* BaCaIr2Si2 (space group P4mm): r2SCAN+rVV10 net spin moment (with spin-orbit coupling) 0.24 μB per formula unit